Task: estimate the RPBE result for the (0 0 1) facet of GeO$_{4}$Sn (No. 14) (7.4 Å thick) (remark: doubtful: it includes the strain energy of another functional's geometry).
Answer: surface energy 1.05 J/m2

Q: What does rev-vdW-DF2 give for the (1 0 0) facet of niobium diphosphide (No. 12) (7.7 Å thick)?
A: The surface energy is 2.44 J/m2.

Q: What does PET-MAD-S 1.6 (machine-learned potential) give for the (1 0 0) facet of GeSiTi$_{2}$ (No. 12) (4.3 Å thick)?
A: The surface energy is 1.07 J/m2.

Task: estimate the r2SCAN+SOC result for the (0 1 0) facet of In$_{2}$STe$_{2}$ (No. 8) (8.5 Å thick) (remark: doubtful: it includes the strain energy of another functional's geometry).
Answer: surface energy 0.22 J/m2

Task: estimate the LDA result for the (11$\bar{2}$0) facet of GaN$_{2}$Sc (No. 156) (8.5 Å thick) (remark: doubtful: it includes the strain energy of another functional's geometry).
Answer: surface energy 1.58 J/m2

Task: estimate the LDA result for the (11$\bar{2}$0) facet of MoNaO$_{2}$ (No. 166) (7.1 Å thick) (remark: doubtful: it includes the strain energy of another functional's geometry).
Answer: surface energy 1.68 J/m2

Q: What does PBE give for the (0 1 0) facet of GeO$_{4}$Si (No. 65) (6.1 Å thick) (remark: doubtful: it includes the strain energy of another functional's geometry)?
A: The surface energy is 0.66 J/m2.

Task: estimate the MACE-MPA-0 (machine-learned potential) result for a (112̄0)-oriented surface of MoNb₂CN₂ (P6̄m2) (4.4 Å film).
Answer: surface energy 2.23 J/m2

Task: estimate the PBE result for the (1 0 0) facet of BaMg$_{2}$Pb$_{2}$ (No. 129) (7.4 Å thick) (remark: doubtful: it includes the strain energy of another functional's geometry).
Answer: surface energy 0.52 J/m2

Task: estimate the r2SCAN+SOC result for the (11$\bar{2}$0) facet of Be$_{2}$CdHgS$_{4}$ (No. 156) (9.3 Å thick) (remark: doubtful: it includes the strain energy of another functional's geometry).
Answer: surface energy 0.07 J/m2

Q: What does PBEsol give for the (11$\bar{2}$0) facet of CNbTa (No. 156) (6.2 Å thick)?
A: The surface energy is 3.64 J/m2.

Q: What does PET-MAD-S 1.6+D3(BJ) (machine-learned potential) give for the (11$\bar{2}$0) facet of As$_{4}$Ga$_{5}$Sb (No. 160) (4.1 Å thick)?
A: The surface energy is 0.64 J/m2.

Q: What does r2SCAN+rVV10 give for the (0001) facet of alpha-gallium oxide (9.0 Å thick) (remark: doubtful: it includes the strain energy of another functional's geometry)?
A: The surface energy is 1.50 J/m2.

Task: estimate the PET-OMat-S (machine-learned potential) result for the (0 1 0) facet of NiPtSi$_{2}$ (No. 26) (17.6 Å thick).
Answer: surface energy 1.83 J/m2

Q: What does LDA give for the (1 0 0) facet of lithium hafnate (No. 12) (18.7 Å thick)?
A: The surface energy is 0.72 J/m2.

Q: What does SevenNet-0 (machine-learned potential) give for the (0 0 1) facet of scandium aluminate (No. 12) (6.4 Å thick)?
A: The surface energy is 0.85 J/m2.

Q: What does PBE+D3(BJ) give for the (11-20) surface of CuPt-ordered InGaAs2 (R3m) (6.2 Å film) (remark: doubtful: it includes the strain energy of another functional's geometry)?
A: The surface energy is 0.72 J/m2.

Task: estimate the r2SCAN result for the (0001) facet of hafnium carbide (No. 194) (4.6 Å thick).
Answer: surface energy 1.69 J/m2
Experiment gives HfC (phase not stated) a mean surface energy of 2.13 J/m² (1723 K, multiphase equilibrium).

Task: estimate the r2SCAN+D3(BJ)-ATM+SOC result for the (1 1 0) facet of AgCuPtZn (No. 25) (6.7 Å thick) (remark: doubtful: it includes the strain energy of another functional's geometry).
Answer: surface energy 1.40 J/m2

Task: estimate the vdW-DF-cx result for the (0 0 1) facet of aluminum phosphate (No. 4) (9.0 Å thick) (remark: doubtful: it includes the strain energy of another functional's geometry).
Answer: surface energy 0.99 J/m2

Task: estimate the MACE-MPA-0 (machine-learned potential) result for the (1 1 1) facet of antifluorite potassium hexachloroplatinate (5.8 Å thick).
Answer: surface energy 0.07 J/m2

Q: What does PBE give for the (0 0 1) facet of Cu2Sb-type manganese aluminum germanide (17.5 Å thick) (remark: doubtful: it includes the strain energy of another functional's geometry)?
A: The surface energy is 1.19 J/m2.

Task: estimate the SevenNet-0 (machine-learned potential) result for the (1 0 0) facet of MoSi$_{6}$W$_{2}$ (No. 69) (9.1 Å thick).
Answer: surface energy 1.26 J/m2

Task: estimate the PBEsol result for the (0001) surface of trigonal Te (P3221) (10.0 Å film) (remark: doubtful: it includes the strain energy of another functional's geometry).
Answer: surface energy 0.39 J/m2

Q: What does PET-MAD-S 1.6 (machine-learned potential) give for the (1 0 0) facet of AsNbSi (No. 129) (8.8 Å thick)?
A: The surface energy is 2.03 J/m2.

Task: estimate the optB88-vdW result for the (0 0 1) facet of AuGa (No. 62) (9.7 Å thick) (remark: doubtful: it includes the strain energy of another functional's geometry).
Answer: surface energy 1.05 J/m2

Task: estimate the revTPSS result for the (0 1 0) facet of AsIn$_{3}$Sb$_{2}$ (No. 44) (20.3 Å thick) (remark: doubtful: it includes the strain energy of another functional's geometry).
Answer: surface energy 0.38 J/m2

Q: What does SevenNet-l3i5 (machine-learned potential) give for the (1 0 0) facet of MnP-type nickel monosilicide (5.1 Å thick)?
A: The surface energy is 2.00 J/m2.

Q: What does PBEsol give for the (100) surface of ThSbTe (P4/nmm) (10.9 Å film)?
A: The surface energy is 0.91 J/m2.

Task: estimate the PET-OMAD-S (machine-learned potential) result for the (110) surface of AuIn (P4/mmm) (5.3 Å film).
Answer: surface energy 0.47 J/m2

Task: estimate the PET-MAD-S 1.6 (machine-learned potential) result for the (1 0 0) facet of OSW (No. 65) (10.4 Å thick).
Answer: surface energy 0.65 J/m2

Q: What does PET-OMAD-S (machine-learned potential) give for the (1 0 0) facet of Ge$_{2}$LaPd$_{2}$ (No. 139) (8.7 Å thick)?
A: The surface energy is 1.06 J/m2.